Task: estimate the r2SCAN meta-GGA result for orthorhombic Co2RuPtSi8 (space group Pmm2).
Answer: formation energy -0.39 eV per atom

Task: estimate the BLYP result for rhombohedral TaCr4C5 (space group R-3m) (ferromagnetic) (remark: doubtful: it includes the strain energy of another functional's geometry).
Answer: formation energy 0.02 eV per atom

Q: What does PBE+U give for tetragonal Ba2MnO3F (space group P4/nmm)?
A: The formation energy is -2.95 eV per atom.

Task: estimate the r²SCAN+D3(BJ) result for hexagonal BiTeF (space group P6_3mc).
Answer: formation energy -1.21 eV per atom

Q: What does DFT (PBEsol) give for SrCaTiMnO6 (space group Pmmm)?
A: The formation energy is -2.82 eV per atom.

Q: What does DFT (PBEsol) give for Mo2Co3Pd3 (space group Pmmm)?
A: The formation energy is 0.11 eV per atom.

Task: estimate the DFT-LDA result for trigonal Sn4TaGe3 (space group P3m1).
Answer: formation energy 0.46 eV per atom

Task: estimate the SevenNet-l3i5 (machine-learned potential) result for trigonal Sb3B5N8 (space group P3m1) (remark: doubtful: it includes the strain energy of another functional's geometry).
Answer: formation energy 0.18 eV per atom

Q: What does WC give for tetragonal Pb2TiNbO6 (space group P4/mmm)?
A: The formation energy is -2.34 eV per atom.

Q: What does PBE+D3(BJ)+SOC give for hexagonal Mg2Bi (space group P6/mmm) (remark: doubtful: it includes the strain energy of another functional's geometry)?
A: The formation energy is 0.06 eV per atom.

Task: estimate the PET-MAD-S 1.6 (machine-learned potential) result for trigonal Si3P4 (space group P31c).
Answer: formation energy -0.04 eV per atom

Task: estimate the DFT (PBEsol) result for tetragonal SrPbF4 (space group P4/mmm).
Answer: formation energy -3.16 eV per atom

Q: What does DFT (PBE) give for tetragonal CaTi2SnS6 (space group P4/mmm)?
A: The formation energy is -1.00 eV per atom.

Task: estimate the DFT (PBE) result for cubic Ti3AlB (space group Pm-3m).
Answer: formation energy -0.40 eV per atom

Q: What does DFT (PBEsol) give for tetragonal SnSi2CGe2 (space group I-4m2)?
A: The formation energy is 0.40 eV per atom.

Q: What does DFT (PBE) give for TiTaO4 (space group Cmmm)?
A: The formation energy is -2.86 eV per atom.